Calculations on N(As)–v(Ga) in gallium monoarsenide (GaAs) (charge -2, spin 1/2, about C1 symmetry, nucleus: As with 4 Ga at 2.45 to 2.50 Å, 4.16 Å from the atom with the most spin) with r2SCAN on HSE06 geometries (remark: the isotropic part lacks core polarization; in a test radical the isotropic part was over 25% off the all-electron value) yield an A_iso(⁷⁵As) of 28.5 MHz and a b(⁷⁵As) (anisotropic hf term, A∥ = a + 2b) of 16.7 MHz.
With DD-PBE0 on HSE06 geometries, we obtain for As on Si's site next to a vacancy of O in alpha-quartz SiO2 (space group P3221) (charge 0, spin 1/2, about C1 symmetry, nucleus: As with 3 O at 1.77 to 1.78 Å, part of the defect, 2.93 Å from the atom with the most spin) (remark: the isotropic part lacks core polarization) an A_iso(⁷⁵As) of 1714 MHz and a b(⁷⁵As) (anisotropic hf term, A∥ = a + 2b) of 49.5 MHz.